First-principles data

At the transition-state theory on RPBE//r²SCAN+rVV10 level, the reaction O-Mg(C5H5)* + H2O + H2O → O-Mg(OH)* + CpH + H2O (co-reactant's ligand exchange; following O-H* + MgCp2 → O-Mg(C5H5)* + CpH; the grafted Mg is bonded to one O and one OH of the surface) on α-cristobalite SiO2(101) with 4.9 single silanols per nm² (1.63 nm² cell) (remark: r2SCAN+rVV10 missed its lab check on barriers; the products lie above the transition state) shows a log10 of the rate constant of crossing the barrier in s⁻¹ (from the adsorbed state, 100 °C) of 0.1, a log10 of the rate constant of crossing the barrier in s⁻¹ (from the adsorbed state, 200 °C) of 2.6, a log10 of the rate constant of crossing the barrier in s⁻¹ (from the adsorbed state, 300 °C) of 4.3 and a log10 of the rate constant of crossing the barrier in s⁻¹ (from the adsorbed state, 400 °C) of 5.5.
At the transition-state theory on RPBE//r²SCAN+rVV10 level, the reaction SiH3* + H* → SiH2* + H2(g) (elimination from an adsorbed fragment; the group's H leaves with the other site's H) at an atom of a step's edge and the lower terrace's nearest (Si-SiH3 and C-H) on otherwise H-passivated 4H-SiC(000-1) surface with bilayer-high steps (2.62 nm² cell) (remark: not checked against measurements) shows a log10 of the rate constant of crossing the barrier in s⁻¹ (1100 °C) of 1.5, a log10 of the rate constant of crossing the barrier in s⁻¹ (1350 °C) of 3.2 and a log10 of the rate constant of crossing the barrier in s⁻¹ (1600 °C) of 4.5.
According to transition-state theory on rev-vdW-DF2//r²SCAN+rVV10, the reaction Si-H* + HfCl4 → Si-HfCl3* + HCl (ligand exchange on a hydrogen-ended surface) on H-saturated Si(100)-(2×1) dimer surface, one H per dimer atom (1.18 nm² cell) (remark: not checked against measurements; the products lie above the transition state) has a log10 of the rate constant of crossing the barrier in s⁻¹ (from the adsorbed state, 300 °C) of -0.8 and a log10 of the rate constant of crossing the barrier in s⁻¹ (from the adsorbed state, 400 °C) of 1.3.
At the transition-state theory on HSE06-D3(BJ)//r²SCAN+rVV10 level, the reaction SiH2Cl* → SiHCl* + H* (decomposition of an adsorbed fragment; the group's H moves to a surface Ge atom that is three or more bonds from its site, and its Si atom bonds to a surface Ge atom that is three or more bonds from its site) at the two atoms of one dimer (Ge-SiH2Cl and Ge-Cl) on otherwise clean Si(001)-2×1, with its top layer of Ge (2.36 nm² cell) (remark: r2SCAN+rVV10 missed its lab check on barriers; a lower path may exist; a state with two lone dangling bonds may have a lower, spin-polarized form) shows a log10 of the rate constant of crossing the barrier in s⁻¹ (400 °C) of -4.3, a log10 of the rate constant of crossing the barrier in s⁻¹ (600 °C) of -0.6, a log10 of the rate constant of crossing the barrier in s⁻¹ (800 °C) of 1.8 and a log10 of the rate constant of crossing the barrier in s⁻¹ (1000 °C) of 3.4.
At the transition-state theory on r²SCAN+rVV10 level, the etch step *Al + *Cl → AlCl(g) (the Al is an adatom, and takes Cl from the terrace) on Al(111) with 0.9 Cl per nm² on its terrace (1.10 nm² cell) (remark: not checked against measurements; the products lie above the transition state; the saddle may be that of another motion) shows a log10 of the rate constant of crossing the barrier in s⁻¹ (25 °C) of 11.5, a log10 of the rate constant of crossing the barrier in s⁻¹ (250 °C) of 11.9 and a log10 of the rate constant of crossing the barrier in s⁻¹ (600 °C) of 12.1.
At the transition-state theory on r²SCAN+rVV10 level, the reaction N-H* + N-Si(SiCl3)Cl2* → (N)2Si(SiCl3)Cl* + HCl (later ligand exchange; following N-H* + Si2Cl6 → N-Si(SiCl3)Cl2* + HCl; the grafted Si is bonded to one NH of the surface; SiCl3 = trichlorosilyl) on β-Si<sub>3</sub>N<sub>4</sub> (0001) surface with NH<sub>2</sub> and NH densities of 6.0 and 6.0 nm⁻², respectively (1.50 nm² cell) (remark: this method missed its lab check on barriers; may be largely strain; the products lie above the transition state; the saddle may be that of another motion) shows a log10 of the rate constant of crossing the barrier in s⁻¹ (100 °C) of -6.7, a log10 of the rate constant of crossing the barrier in s⁻¹ (200 °C) of -2.3, a log10 of the rate constant of crossing the barrier in s⁻¹ (300 °C) of 0.6 and a log10 of the rate constant of crossing the barrier in s⁻¹ (400 °C) of 2.7.
At the transition-state theory on ωB97M-V//r²SCAN+rVV10 level, the reaction O-H* + HfCl4 → O-HfCl3* + HCl (first ligand exchange) on OH-terminated amorphous InGaZnO<sub>4</sub> (6.9 OH/nm²) (1.16 nm² cell) (remark: r2SCAN+rVV10 missed its lab check on barriers; a more strongly bound state lies off this path; one patch of a glass that a learned potential made; the products lie above the transition state) shows a log10 of the rate constant of crossing the barrier in s⁻¹ (from the adsorbed state, 100 °C) of -3.8, a log10 of the rate constant of crossing the barrier in s⁻¹ (from the adsorbed state, 200 °C) of -0.3, a log10 of the rate constant of crossing the barrier in s⁻¹ (from the adsorbed state, 300 °C) of 2.0 and a log10 of the rate constant of crossing the barrier in s⁻¹ (from the adsorbed state, 400 °C) of 3.6.
According to transition-state theory on r²SCAN+rVV10, the reaction GeH4(g) → GeH3* + H* (dissociative adsorption) at the two atoms of one dimer (bare Si and bare Si) on clean Si(001)-2×1, with one Ga atom in the nearest like top site that isn't bonded to the site (2.36 nm² cell) (remark: this method missed its lab check on barriers) has a log10 of the rate constant of crossing the barrier in s⁻¹ (from the adsorbed state, 800 °C) of 9.7 and a log10 of the rate constant of crossing the barrier in s⁻¹ (from the adsorbed state, 1000 °C) of 10.0.
According to transition-state theory on RPBE//r²SCAN+rVV10, the reaction H* + H* → H2(g) (recombinative desorption) at neighbouring atoms of two dimers in one row (Ge-H and Ge-H) on otherwise uncovered Si<sub>0.75</sub>Ge<sub>0.25</sub>(001)-2×1, commensurate with the silicon lattice at −1.0% strain (2.36 nm² cell) (remark: r2SCAN+rVV10 missed its lab check on barriers; one random arrangement of the alloy) has a log10 of the rate constant of crossing the barrier in s⁻¹ (400 °C) of 4.6, a log10 of the rate constant of crossing the barrier in s⁻¹ (600 °C) of 6.6, a log10 of the rate constant of crossing the barrier in s⁻¹ (800 °C) of 7.9 and a log10 of the rate constant of crossing the barrier in s⁻¹ (1000 °C) of 8.7.
According to transition-state theory on HSE06-D3(BJ)//r²SCAN+rVV10, the reaction SiH2Cl* → SiH2* + Cl* (decomposition of an adsorbed fragment; the group's Cl moves to a surface Ge atom that is three or more bonds from its site, and its Si atom bonds to a surface Ge atom that is two bonds from its site) at the two atoms of one dimer (Ge-SiH2Cl and Ge-Cl) on otherwise adsorbate-free Ge(001)-(2×1) (2.56 nm² cell) (remark: r2SCAN+rVV10 missed its lab check on barriers; a higher saddle may lie on the way; a state with two lone dangling bonds may have a lower, spin-polarized form; other bonds change too) has a log10 of the rate constant of crossing the barrier in s⁻¹ (300 °C) of -0.9, a log10 of the rate constant of crossing the barrier in s⁻¹ (400 °C) of 1.1 and a log10 of the rate constant of crossing the barrier in s⁻¹ (500 °C) of 2.5.
At the transition-state theory on RPBE//r²SCAN+rVV10 level, the reaction H* + H* → H2(g) (recombinative desorption) at the two atoms of one dimer (Si-H and Si-H) on hydrogen-terminated Si(001)-2×1 surface with one antimony atom on the nearest equivalent top-layer site that is not bonded to the reacting site (no H on Sb, 2.36 nm² cell) (remark: r2SCAN+rVV10 missed its lab check on barriers) shows a log10 of the rate constant of crossing the barrier in s⁻¹ (400 °C) of -5.0, a log10 of the rate constant of crossing the barrier in s⁻¹ (600 °C) of -0.8, a log10 of the rate constant of crossing the barrier in s⁻¹ (800 °C) of 1.9 and a log10 of the rate constant of crossing the barrier in s⁻¹ (1000 °C) of 3.7.
At the transition-state theory on HSE06-D3(BJ)//r²SCAN+rVV10 level, the etch step *OH + *OH → *O + H2O(g) (H2O forming from OH and a neighbouring OH; once the site has reacted with 2 HBr) on bare (0001)-oriented α-Al<sub>2</sub>O<sub>3</sub> surface (1.37 nm² cell) (remark: not checked against measurements; the initial surface may have a lower form; the products lie above the transition state) shows a log10 of the rate constant of crossing the barrier in s⁻¹ (25 °C) of -11.9, a log10 of the rate constant of crossing the barrier in s⁻¹ (250 °C) of -1.0 and a log10 of the rate constant of crossing the barrier in s⁻¹ (600 °C) of 4.9.
According to transition-state theory on HSE06-D3(BJ)//r²SCAN+rVV10, the etch step *OH + *OH → *O + H2O(g) (H2O forming from OH and a neighbouring OH; once the site has reacted with 2 HCl) on bare TiO<sub>2</sub> anatase (101) (1.16 nm² cell) (remark: not checked against measurements; the initial surface may have a lower form; the products lie above the transition state) has a log10 of the rate constant of crossing the barrier in s⁻¹ (25 °C) of -1.1, a log10 of the rate constant of crossing the barrier in s⁻¹ (250 °C) of 4.7 and a log10 of the rate constant of crossing the barrier in s⁻¹ (600 °C) of 7.7.
At the transition-state theory on r²SCAN+rVV10 level, the reaction B2H6 → H* + B2H5* (dissociative adsorption) on bare Cu(111) (0.88 nm² cell) (remark: this method missed its lab check on barriers) shows a log10 of the rate constant of crossing the barrier in s⁻¹ (from the adsorbed state, 300 °C) of 10.1 and a log10 of the rate constant of crossing the barrier in s⁻¹ (from the adsorbed state, 400 °C) of 10.5.
At the transition-state theory on rev-vdW-DF2//r²SCAN+rVV10 level, the reaction O-H* + MoO2Cl2 → O-MoO2Cl* + HCl (first ligand exchange) on hydroxylated wurtzite ZnO(0001) with 5.6×10¹⁴ cm⁻² bridging OH groups (1.08 nm² cell) (remark: r2SCAN+rVV10 missed its lab check on barriers; a higher saddle may lie on the way; a more strongly bound state lies off this path; other bonds change too; the polar slab has an unscreened field; the products lie above the transition state) shows a log10 of the rate constant of crossing the barrier in s⁻¹ (from the adsorbed state, 100 °C) of -3.0, a log10 of the rate constant of crossing the barrier in s⁻¹ (from the adsorbed state, 200 °C) of 0.6, a log10 of the rate constant of crossing the barrier in s⁻¹ (from the adsorbed state, 300 °C) of 2.8 and a log10 of the rate constant of crossing the barrier in s⁻¹ (from the adsorbed state, 400 °C) of 4.5.